Calculated properties

When C2H2 adsorbed on Sc/Si-terminated ScSi(010) (axes c < a < b) is calculated with optB88-vdW//rev-vdW-DF2 (remark: the same calculation in rev-vdW-DF2 missed its lab check; the program warned about an electronic state), the adsorption energy, with more negative values meaning stronger binding is -2.05 eV and the formation energy referenced to gas-phase CH₄ and H₂ is 2.38 eV.
When hexafluoroacetylacetone (enol) adsorbed on Si(100)-(2×1), with one H on each dimer atom (non-dissociative adsorption, θ = 0.85 nm⁻²) is calculated with ωB97M-V//r2SCAN+rVV10 (remark: not checked against measurements; at best metastable, as a reacted form is lower in r2SCAN+rVV10), the Ead (negative values indicate attraction to the surface) is -0.44 eV.
We ran ωB97M-V//r2SCAN+rVV10 on trimethyl(pyrrolidino)silane adsorbed on hydroxylated monoclinic HfO2(-111), with 2.3 terminal OH and 2.3 bridging OH per nm² (coverage 0.76 per nm², intact) (remark: not checked against measurements) and found that its Ead (negative values indicate attraction to the surface) is -1.49 eV.
When C₂H₂ on Cu(111) is calculated with RPBE//rev-vdW-DF2 (remark: the same calculation in rev-vdW-DF2 missed its lab check), the adsorption energy, with more negative values meaning stronger binding is -0.75 eV and the formation energy referenced to gas-phase CH₄ and H₂ is 3.78 eV.
We ran RPA@PBEsol//r2SCAN+rVV10 on EtSH adsorbed on β-Si3N4(0001) with 6.0 F and 6.0 NH per nm² (non-dissociative adsorption, θ = 0.67 nm⁻²) (remark: not checked against measurements) and found that its Ead (negative values indicate attraction to the surface) is -0.33 eV.
When H2S adsorbed on amorphous SiO2 with 2.1 OSiMe3 and 2.1 OH per nm² (coverage 0.69 per nm², intact) is calculated with RPBE-D3//r2SCAN+rVV10 (remark: not checked against measurements; one small patch, and a learned potential made the glass; the surface is metastable, as it has a lower form), the Ead (negative values indicate attraction to the surface) is -0.36 eV.
When SiMe3F adsorbed on Ru(0001), with a full layer of H in fcc hollows (coverage 0.99 per nm², intact) is calculated with rev-vdW-DF2 (remark: not checked against measurements), the Ead (negative values indicate attraction to the surface) is -0.32 eV.
When Ru(EtCp)2 adsorbed on amorphous Si2N2O with 1.7 NH2, 3.4 OH and 3.4 NH per nm² (coverage 0.85 per nm², intact) is calculated with RPBE-D3//r2SCAN+rVV10 (remark: not checked against measurements; one small patch, and a learned potential made the glass; the surface is metastable, as it has a lower form), the Ead (negative values indicate attraction to the surface) is -0.89 eV.
We ran vdW-DF2 on MeSH adsorbed on bare NiAl(110) (non-dissociative adsorption, θ = 1.08 nm⁻²) (remark: the same calculation in r2SCAN+rVV10 missed its lab check) and found that its Ead (negative values indicate attraction to the surface) is -0.29 eV.
We ran r2SCAN+rVV10//rev-vdW-DF2 on atomic Cl adsorbed on Si-terminated Mo3Si(110) (remark: the same calculation in rev-vdW-DF2 missed its lab check) and found that its adsorption energy, with more negative values meaning stronger binding is -3.35 eV and its formation energy referenced to gas-phase HCl and H₂ is -1.08 eV.
We ran optB88-vdW//rev-vdW-DF2 on CH₃C(CH₂)NC(CH₃)NCCH₂ on Ni-terminated δ-Ni₂Si(100), axes b < a < c (remark: the same calculation in rev-vdW-DF2 missed its lab check) and found that its adsorption energy, with more negative values meaning stronger binding is -3.43 eV and its formation energy w.r.t. CH₄(g) + NH₃(g) + H₂(g) is 6.87 eV.
We ran rev-vdW-DF2//r2SCAN+rVV10 on SiH2(NHtBu)2 adsorbed on 4H-SiC(0001), with one OH on each top Si atom (non-dissociative adsorption, θ = 0.56 nm⁻²) (remark: not checked against measurements; an idealized termination) and found that its Ead (negative values indicate attraction to the surface) is -0.61 eV.